First-principles data

crystal	symmetry	system	theory	remark	result
monoclinic hafnium oxide	P2_1/c, #14	Sc dopant on a Hf site paired with an O vacancy, 3-fold Hf-coordinated O site, mean distance 2.08 Å, total magnetic moment 1 μB for q = 0 and 0 μB for q = -1, metastable configuration for q = -1	DD-r2SCAN	-	ΔQ (0/-1) 2.68 amu^½ Å; maximum atomic displacement between charge states 0 and -1 0.16 angstrom
reaction Ru(chd)(CO)3* → Ru(chd)(CO)2* + CO* on Al-terminated RuAl(100) precovered with 1.9 CH3CH(CH2)CH3 per nm²	-	1.61 nm² cell, chd: 1,3-cyclohexadiene	RPBE//rev-vdW-DF2	DFT didn't follow the whole path; the reactant is unbound in this method, so this means little	barrier height from the adsorbed reactant to the transition state 0.73 eV
adsorbate-free Ir (111) facet	-	C atom (bonded to 3 H and C; one of 3 alike) of intact adsorbed tBuOH, at a coverage of 0.98/nm²	PBEsol ΔSCF on r2SCAN+rVV10 geometries	its lab check passed, but had no case like this	C 1s core-level binding energy (CLBE, Fermi-level reference, aligned to one measured peak) 284.21 eV
α-Al2O3	R-3c	interstitial Ta, charge +1, spin 1, about S6 symmetry, nucleus: O with 4 Al at 1.82 to 1.98 Å, 4.48 Å from the atom with the most spin, mean of 6 alike	r2SCAN on HSE06 geometries	-	¹⁷O C_Q 2.09 MHz; Voronoi atomic spin population ρ 0.001 electrons
glassy In2O3	-	O atom (bonded to 3 In; 1.58 Å from the defect) at interstitial H (charge -1; as a hydroxyl; nearest metals In at 2.4 Å, In at 2.5 Å, In at 2.7 Å, In at 2.9 Å and In at 2.9 Å)	r2SCAN meta-GGA	such values missed their lab check; a learned potential made the glass; it may ionize in a larger cell; metals trap two of the electrons, and in HSE06 such forms are almost never as stable as charge +1; includes a lasting rearrangement of the glass	¹⁷O quadrupolar coupling constant C_Q 3.83 MHz; electric field gradient asymmetry parameter 0.60
beta-gallium oxide	C2/m, #12	Fe dopant on a Ga site paired with a Mg dopant on a Ga site, charge -1, spin 5/2, on the Ga site with 6 O at a mean 2.00 Å and the Ga site with 6 O at a mean 2.00 Å, about C1 symmetry, nucleus: O with 2 Ga at 1.83 to 1.93 Å and 1 Fe at 1.99 Å, 1.99 Å from the atom with the most spin	HSE06 hybrid DFT	-	local p-channel spin population (PAW-sphere projection) 0.091 electrons
GaN(10-10) (clean surface)	-	surface Ga atom (bonded to 3 N, and to Cl of the adsorbate; 0.2 Å below the adsorbate-free surface's top heavy atom; one of 2 alike) beside reacted SiCl4 (split into Cl3Si (on Ga and N) and Cl (on Ga)), at a coverage of 1.01/nm²	r2SCAN+rVV10	other products may be lower	shortest Ga-N bond distance 1.81 angstrom; longest Ga–N bond length 1.92 angstrom; substrate–adsorbate bond distance d(Ga–Cl) 2.41 angstrom
a-SiO2 after densification	-	reaction Si-O + NH3 → Si-NH2 + H-O of one molecule with one Si-O bond, for one 1.64 Å Si–O bond chosen for its low-energy transition state, attacked Si coordinated by 4 O, leaving O by 2 Si, Si–O–Si angle 122°	PBE0-D3(BJ) on r2SCAN+rVV10 geometries	barely checked against measurements; the glass is a bond-switching model; probably about 0.2 eV too low, to judge by coupled cluster on molecules	TS energy (relative to the isolated molecule and bare glass) 0.56 eV; E_a (from the molecule's lowest state next to the bond) 0.93 eV
w-aluminum nitride	-	interstitial Ru atom, defects of charge +2, no scattering by free electrons or holes, mean over crystal directions	PBEsol (partly with r2SCAN force constants) + T-matrix and Boltzmann transport	the same calculation in r2SCAN missed its lab check on dopants that give free carriers; the defect's scattering is probably a little low	critical defect density n_c for a 10% loss of lattice thermal conductivity (LTC) at 300 K 3.6e+18 per cm³; critical defect density n_c for a 50% loss of lattice thermal conductivity (LTC) at 300 K 4.3e+19 per cm³
OSG network (SiCOH) of composition Si30C10O55H30 with a third as many CH3 groups as silicon atoms	-	reaction Si-CH3 + HBr → Si-Br + CH4 of one molecule with one Si-CH3 bond, transition structure for one typical scissile bond (originally 1.83 Å), attack at Si bearing 3 O and 1 C, leaving-group C attached to 3 H and 1 Si at 110°, 111° and 111° to the intact bond	r2SCAN+rVV10	the glass is a bond-switching model	attacked-Si Bader charge 3.16 e; QTAIM charge of the leaving C atom -0.50 e; Bader charge of the molecule-derived Br -0.60 e; atoms-in-molecules (AIM) net charge of the transferred hydrogen 0.08 e
HfSe2/MgBr2 heterostructure (HfSe2 bottom, MgBr2 top), layers parallel, midway between AbC AbC and AbC BcA stacking	-	stacking listed bottom to top, anions in uppercase, layers strained to a common in-plane lattice constant	HSE06-D3(BJ) on r2SCAN+rVV10 geometries	not checked against measurements; sensitive to the layer spacing, which this method didn't relax	relative stacking energy (AbC AbC taken as zero) 22.93 meV per unit cell
zircon-type hafnium silicate	-	Al dopant on a Si site paired with a Ti dopant on a Hf site, charge 0, spin 1/2, about Cs symmetry, nucleus: Si with 4 O at 1.61 to 1.64 Å, 3.88 Å from the atom with the most spin	PBEsol on HSE06 geometries	the isotropic part lacks core polarization	²⁹Si isotropic hyperfine coupling constant 0.73 MHz; anisotropic ²⁹Si hyperfine constant b (A∥ = a + 2b) -0.14 MHz
the aqueous cleavage of the Sn-O bond of Sn(CH3)(OH)2-OSn(OH)2CH3 (a cluster model of a tin-oxo resist) by H3PO4	-	3 further explicit waters, etchant at 1 mol/L, a path on which the metal first binds the new group	PBE0-D3(BJ)/SMD//B3LYP-D4	this method missed its lab check; includes the metal's uptake of water; the metal may hold too few waters; forms with a further bridge, which can be much lower, were left out	reactant-complex free energy at 25 °C, referenced to the free reactants -44.1 kJ/mol; G(TS1) − G(separated reactants) for Sn–O formation at 25 °C -10.7 kJ/mol; ΔG of the intermediate vs. separated reactants (bond intact, new ligand other than H2O on the metal, 25 °C) -38.1 kJ/mol
Si(100)-(2×1) with every dimer capped by one NH2 and one H, the NH2 groups aligned on one side of the row	-	Ga atom (bonded to 3 C, and to N of the surface) of intact adsorbed GaMe3, at a coverage of 0.85/nm²	PBEsol ΔSCF on r2SCAN+rVV10 geometries	not checked against measurements	ΔBE(Ga 2p3/2) relative to Ga bonded to 3 C in GaMe3(g) -2.98 eV
gold (Au)	Fm-3m, #225	free-standing (111) nanofilm (thickness 1.19 nm), slab of 5 atomic layers, ordered H adlayer (6.8 atoms/nm²) on the top surface, 300 K, transport along [1-21]	r2SCAN meta-GGA	not checked against measurements; the adsorbed layer is unstable against desorbing as molecules	ballistic conductance per unit width G/W 10.1 G₀/nm; G_ballistic/A 0.660 ×10¹⁵ S/m²; ballistic conductance per area normalized to the bulk value 0.762; σ/σ_bulk (same constant τ) 0.578; ballistic conductance ratio G/G_clean (same crystallographic direction) 0.765
gaseous Mn(iPr-amd)2	-	name: bis(N,N'-diisopropylacetamidinato)manganese	B2GP-PLYP-D3(BJ)//ωB97X-D3(BJ)	not checked against measurements; the ion is at best metastable	adiabatic electron affinity -0.62 eV; first VDE of the corresponding monoanion 0.53 eV
aqueous [RuO3(C2H5NO2)(H2O)]	-	trigonal bipyramidal, triplet, ligand bound by 1 amine N, protonated at carboxyl O; ligand, in any protonation state: glycinate	B3LYP-D4/C-PCM with no outer waters	-	O–H distance for the bond involving the most positive hydrogen atom 0.974 angstrom; zero-point energy correction 306.4 kJ/mol; CN_Ru 5
tetragonal (P42/nmc) ZrO2 with Ge on 6.25% of the cation sites and Ti on 6.25% of the cation sites	-	stress-free, one quasi-random Zr28Ge2Ti2O64 cell	r2SCAN+rVV10	-	effective coordination number (ECN) of Ge 4.0; average bond length of Ge 1.788 angstrom; effective coordination number (ECN) of Zr 6.4; average bond length of Zr 2.138 angstrom; effective coordination number (ECN) of Ti 5.3; average bond length of Ti 1.969 angstrom
In vacancy near the interface of HfO2 on an In-terminated InAs(001) surface	-	3.5 Å into the InAs from interface 2, the lower cation-terminated (001) face of InAs against HfO2, at a site bonded to 4 As, Fermi level at the VBM of InAs, against tetragonal In	HISS	one site in one model; a hybrid's energy for a metal is a doubtful reference; not checked against measurements	defect formation energy E_f for q = 0 3.34 eV; defect formation energy E_f for q = -2 4.79 eV
product complex for the gas-phase ligand-exchange reaction GaH2(C2H5) + BH3 → GaH3 + BH2CH2CH3	-	singlet state	PW6B95-D3(BJ)//ωB97X-D3(BJ)	not checked against measurements	enthalpy relative to the separated reactants at 298 K -152.5 kJ/mol
β-Si3N4(0001) with 6.0 NH2 and 6.0 NH per nm²	-	band of the wag of NH2 bonded to Hf and Si (mixed with the twist of NH2 bonded to Hf and Si; the higher in wavenumber of 2 such; one mode per cell) at the reacting site after the step N-HfCl2(NH2)* + NH3 → N-HfCl(NH2)2* + HCl (earlier: HfCl4 binds at N-H and loses Cl as HCl, then NH3 replaces the grafted group's Cl with NH2, releasing HCl), 1.5 nm² cell	r2SCAN+rVV10	the product may have lower forms	proportion of the band due to the named motion 57 %
non-crystalline InGaZnO4 carrying 6.9 OH per nm² of surface	-	surface Zn atom (bonded to 4 O; 2.6 Å below the adsorbate-free surface's top heavy atom) beside the adsorbed product of the step O-Si(OEt)3* + H2O → O-Si(OH)(OEt)2* + EtOH (earlier: Si(OEt)4 binds at O-H and loses OEt as EtOH), at a coverage of 0.86/nm²	PBEsol ΔSCF on r2SCAN+rVV10 geometries	its lab check passed, but had no case like this; one small patch, and a learned potential made the glass; the surface is metastable, as it has a lower form; its calibration, in a metal, may not carry over; the product may have lower forms	Zn 2p3/2 core ionization energy (relative to the vacuum level of the surface with no adsorbate, calibrated using one experimental peak) 1025.84 eV
aqueous [Ce(HO2)(O2)(H2O)5]⁺ ion	-	roughly capped square antiprismatic, singlet, ligand bound by 3 O and 1 OH, protonated at coordinated O; ligand, in any protonation state: peroxide	B3LYP-D4/C-PCM with no outer waters	-	max. harmonic vib. freq. 3842 cm^-1
amorphous multicomponent oxide with In, Ga and Zn cations in a mole ratio of 3:2:1	-	In atom (with a share of the trapped electrons; neighbours O at 2.15, 2.21 and 2.22 Å; nearest metal Ga at 2.69 Å; 3.52 Å from the defect) at interstitial H (charge -1; as a hydroxyl; nearest metals Ga at 2.6 Å, Ga at 2.6 Å, In at 2.6 Å, Ga at 2.6 Å and In at 2.7 Å)	r2SCAN meta-GGA	a learned potential made the glass; it may ionize in a larger cell; metals trap two of the electrons, and in HSE06 such forms are almost never as stable as charge +1	Δn_s in the atomic sphere relative to the same atom without the defect 0.20
Al_ads on the S surface of free-standing monolayer 2H-MoSSe (Janus)	-	-	HSE06 hybrid DFT	-	stable charge state at midgap Fermi level 1 e; largest stable q (signed) 1 e; minimum stable charge state 0.00 e
Sn:MgZnO2 (Pmc2₁) at [Sn] = 6.6×10²⁰ cm⁻³, i.e. 3.12% of the Zn sites	-	ordered alloy, periodically repeated neutral dopants, lattice constants fixed at the undoped r2SCAN values, no SOC	TASK on r2SCAN geometries	not checked against measurements	shift of the lowest VBM sublevel (doped − undoped) -0.230 eV; VBM spectral weight (lowest split component) 8 %; ΔE on doping of the 2nd-lowest split VBM level -0.032 eV; spectral weight carried by the second-lowest component of the split valence band maximum 37 %; doping-induced shift of the third-lowest split valence band edge level 0.029 eV; spectral weight of the third-lowest component of the split valence band edge 51 %
HfZrO4	Pc	N on O's site next to Sc on Hf's site, polar orthorhombic phase, Hf and Zr in alternate (001) planes, charge +1, spin 1/2, on the O site with 2 Hf and 1 Zr at a mean 2.11 Å, about C1 symmetry, nucleus: Zr with 7 O at 2.04 to 2.44 Å, 3.25 Å from the atom with the most spin	HSE06 hybrid DFT	-	⁹¹Zr quadrupole coupling constant C_Q -58.2 MHz; asymmetry parameter η 0.19; Voronoi atomic spin population ρ 0.008 electrons; net s-electron spin within the atom's projector augmented-wave sphere 0.002 electrons; local p-channel spin population (PAW-sphere projection) 0.001 electrons; integrated d spin density inside the atomic PAW sphere 0.004 electrons
Si-O bond breaking by H2O in the water-solvated Si(OH)2F-OSi(OH)3 cluster model of SiO2	-	A-type (associative) path, +1 explicit H2O, neat water	ωB97M-V/SMD//B3LYP-D4	this method missed its lab check; in ωB97M-V/SMD it lies below a neighboring minimum, so is no barrier from that side	Gibbs free energy change from the isolated reactants to transition state 3 (silicon–oxygen bond scission) at 25 °C 50.4 kJ/mol
Pt(111) surface reaction cyclo[CH(O)CH2CH2CHCHCH2CH2CH]* → 1,5-cyclooctadiene* + O*	-	cod: 1,5-cyclooctadiene	harmonic transition-state theory on rev-vdW-DF2	this method missed its lab check on barriers	log10 of the rate constant of the forward reaction in s⁻¹ at 200 °C 2.5; log10 of the rate constant of the forward reaction in s⁻¹ at 300 °C 4.4; log10 of the rate constant of the forward reaction in s⁻¹ at 400 °C 5.8; log₁₀(k_−1/s⁻¹), reverse step, per site with θ = 1 for each reacting adsorbate, T = 300 °C 2.0
additional Y atom in organosilicate glass (SiCOH) with a 25% fraction of CH2 bridging groups	-	in the +1 charge state, mean over the most stable site of each cell	r2SCAN meta-GGA	this method missed its lab check; the glass is a bond-switching model	nearest-neighbour distance from Y 1.98 angstrom
aqueous cleavage of the Ge-O bond of Ge(OH)3-OSiH3 (a cluster model of SiGe's oxide) by oxalic acid	-	3 extra explicit H2O, [etchant] = 1 M, associative pathway	r2SCAN-D4/SMD//B3LYP-D4	this method missed its lab check	overall free-energy barrier ΔG‡ (25 °C, largest climb from the reactants or any earlier minimum) 37.8 kJ/mol; log₁₀(k_TST/s⁻¹) per bond (25 °C, [etchant] = 1 M) 6.2
dimolybdenum carbide (Mo2C)	Pbcn, #60	Be dopant on a Mo site	optB86b-vdW on r2SCAN geometries	not checked against measurements	defect formation energy of dissolved Be, chemical potentials fixed by bulk Be and bulk Mo 1.29 eV